Computed values

RPBE//rev-vdW-DF2 predicts that NH(ads) on Pt(111) (in-plane cell area 1.29 nm²) (remark: the surface itself rearranges; at best metastable in rev-vdW-DF2; lies above a mixture of thinner and denser layers in rev-vdW-DF2) has an E_form per adsorbate (mean, 12.4 nm⁻², reference states NH₃(g), H₂(g)) of 2.06 eV.
r²SCAN+rVV10//rev-vdW-DF2 predicts that the C(ad) layer on Sc/Si-terminated ScSi(010) (cell edges c < a < b) (in-plane cell area 1.16 nm²) (remark: not checked against measurements; lies above a mixture of thinner and denser layers in rev-vdW-DF2) has an E_form per adsorbate (mean, 3.4 nm⁻², reference states CH₄(g), H₂(g)) of 2.34 eV and an E_form per adsorbate (mean, 5.2 nm⁻², reference states CH₄(g), H₂(g)) of 2.33 eV.
rev-vdW-DF2 predicts that atomic carbon adsorbed as a layer on Ni/Si-terminated NiSi(111) (in-plane cell area 1.16 nm²) (remark: not checked against measurements; lies above a mixture of thinner and denser layers in rev-vdW-DF2) has an E_form per adsorbate (mean, 3.5 nm⁻², reference states CH₄(g), H₂(g)) of 2.07 eV.
optB88-vdW//rev-vdW-DF2 gives an atomic O adlayer on Si-terminated HfSi(210) (b < c < a) (in-plane cell area 1.07 nm²) (remark: not checked against measurements) an average formation energy per adsorbed species at 0.9 per square nanometre, relative to O₂ in the gas phase of -4.26 eV, an average formation energy per adsorbed species at 3.7 per square nanometre, relative to O₂ in the gas phase of -4.22 eV, an average formation energy per adsorbed species at 5.6 per square nanometre, relative to O₂ in the gas phase of -4.18 eV, an average formation energy per adsorbed species at 7.5 per square nanometre, relative to O₂ in the gas phase of -4.16 eV, an average formation energy per adsorbed species at 9.4 per square nanometre, relative to O₂ in the gas phase of -4.13 eV and an average formation energy per adsorbed species at 11.2 per square nanometre, relative to O₂ in the gas phase of -4.10 eV.
RPBE//rev-vdW-DF2 gives the Si/Ti-terminated (131) surface of C54-type TiSi₂ with an adsorbed OH layer (lattice constants a < b < c) (in-plane cell area 1.11 nm²) (remark: not checked against measurements; the surface itself rearranges; at best metastable in rev-vdW-DF2) an E_form per adsorbate (mean, 13.6 nm⁻², reference states H₂O(g), H₂(g)) of -0.46 eV, an E_form per adsorbate (mean, 14.5 nm⁻², reference states H₂O(g), H₂(g)) of -0.42 eV and an E_form per adsorbate (mean, 15.4 nm⁻², reference states H₂O(g), H₂(g)) of -0.30 eV.
optB88-vdW//rev-vdW-DF2 predicts that an adlayer of atomic Al on Al-terminated Al3Ti(110) (1.4 nm² cell) (remark: not checked against measurements; lies above a mixture of thinner and denser layers in rev-vdW-DF2) has an average formation energy per adsorbate at a coverage of 8.6 nm⁻², relative to bulk Al of -0.01 eV, an average formation energy per adsorbate at a coverage of 10.7 nm⁻², relative to bulk Al of -0.01 eV, an average formation energy per adsorbate at a coverage of 12.9 nm⁻², relative to bulk Al of 0.00 eV and an average formation energy per adsorbate at a coverage of 15.0 nm⁻², relative to bulk Al of 0.00 eV.
r²SCAN+rVV10//rev-vdW-DF2 predicts that an adlayer of atomic Si on Si-terminated tetragonal WSi2(112) (in-plane cell area 1.24 nm²) (remark: not checked against measurements; at best metastable in rev-vdW-DF2) has an E_form per adsorbate (mean, 19.3 nm⁻², reference states SiH₄(g), H₂(g)) of 0.23 eV.
r²SCAN+rVV10//rev-vdW-DF2 gives an adlayer of CoCp on Co(0001) (in-plane cell area 0.85 nm²) (remark: not checked against measurements; lies above a mixture of thinner and denser layers in rev-vdW-DF2; its magnetic state may differ from rev-vdW-DF2's) a mean reaction energy per adsorbate for forming the adlayer from Co(s), CH₄(g) and H₂(g), at 2.4 nm⁻² of 5.88 eV.